DFT results

DFT-r2SCAN predicts that Cu replacing Sc at the Σ3 (112) symmetric tilt boundary about [1-10] in Cu3Au-type Al<sub>3</sub>Sc (one Sc atom replaced by solute per 1.64 nm² of GB, 3.0 Å from the boundary plane) (remark: not checked against measurements) has a bulk-to-segregation-site energy difference for the solute, substitutional in bulk Al<sub>3</sub>Sc as reference (negative = exothermic segregation) of -0.34 eV.

r2SCAN+rVV10 predicts that Cu substituting for Sc at the coincidence interface of Al3Sc(111) with two sheets of graphene (substituting on the most compressed Sc site, one solute atom per 0.87 nm², matched at 3:16 surface cells, rotated by 30°, graphene strained by 1.8% and 1.8%) (remark: not checked against measurements; an idealized interface, with no sites tried inside the graphene) has a bulk-to-segregation-site energy difference for the solute, substitutional in bulk Al<sub>3</sub>Sc as reference (negative = exothermic segregation) of -0.51 eV.

DFT-PBEsol gives Cl substituting for Sc at the coincidence interface of Al3Sc(111) with N-terminated TiN(111) (one solute atom per 0.87 nm², matched at 1:4 surface cells, rotated by 0°, TiN strained by -3.4% and -3.4%) (remark: not checked against measurements; an idealized interface, with no sites tried inside the TiN) a minimum segregation energy over all sites, relative to a substitutional site in bulk Al<sub>3</sub>Sc (negative if bound) of -0.91 eV.

DFT-r2SCAN predicts that an atom of silicon replacing scandium at the coincidence interface joining the (111) face of Al<sub>3</sub>Sc to the (0001) face of titanium (on the Sc site 1.3 Å from the interface, 1 solute atom per 0.87 nm², 1:4 surface cell match, 0° rotation, Ti strained by -1.6% and -1.6%) (remark: not checked against measurements; an idealized interface, with no sites tried inside the Ti) has a bulk-to-segregation-site energy difference for the solute, substitutional in bulk Al<sub>3</sub>Sc as reference (negative = exothermic segregation) of -2.00 eV.

DFT-PBEsol gives Sc-site Al at the commensurate Al<sub>3</sub>Sc(111)/TaN(0001) heterointerface, with TaN in the WC structure type and N-terminated (1 antisite/0.87 nm², 1:4 surface-cell match, twist angle 0°, strain in TaN of -1.6% and -1.6%) (remark: not checked against measurements; an idealized interface, with no sites tried inside the TaN) a minimum segregation energy over all sites, relative to a substitutional site in bulk Al<sub>3</sub>Sc (negative if bound) of -0.90 eV.

DFT-r2SCAN predicts that S substituting for Sc at the coincidence interface of Al3Sc(111) with Si-terminated 3C-SiC(111) (substituting on the most compressed Sc site, one solute atom per 1.16 nm², matched at 4:13 surface cells, rotated by 13.9°, SiC strained by 4.1% and 4.1%) (remark: not checked against measurements; an idealized interface, with no sites tried inside the SiC) has a bulk-to-segregation-site energy difference for the solute, substitutional in bulk Al<sub>3</sub>Sc as reference (negative = exothermic segregation) of -2.36 eV.

DFT-r2SCAN predicts that Sc substitution for Al at the coincidence-lattice interface between Al<sub>3</sub>Sc(111) and O-terminated α-quartz SiO<sub>2</sub>(0001) (antisite substitution for Al at a distance of 0.9 Å from the interface plane, one antisite per 0.87 nm², 3:4 surface-cell coincidence, 30° rotation, strain on SiO<sub>2</sub> 1.7% and 1.7%) (remark: not checked against measurements; an idealized interface, with no sites tried inside the SiO2; the partner has distorted; a lower structure may exist) has a bulk-to-segregation-site energy difference for the solute, substitutional in bulk Al<sub>3</sub>Sc as reference (negative = exothermic segregation) of -1.08 eV.